First-principles data

Formula & Case & Functional & Remark & Mean length of its Hf-O bonds to the surface before the kick [Å] & Mean length of its Hf-Br bonds to the surface before the kick [Å] & Bader charge on the kicked Hf atom before the kick [e] & pre-recoil average Bader net charge of the bromine atoms bonded to it [e] & pre-recoil average Bader net charge of the oxygen atoms bonded to it [e] \\
\hline
initially bare amorphous HfO₂, with O replaced by 2 Br at 2.5 per nm² & recoil ejection of Hf from the surface, θ = 0° kick along the outward normal to Hf, anchored by 3 Hf-O and 4 Hf-Br bonds, 1.62 Å below the highest atom, 1.19 nm² cell, 0 K & r2SCAN & a learned potential made the glass & 1.99 & 2.89 & 2.45 & -0.63 & -1.30 \\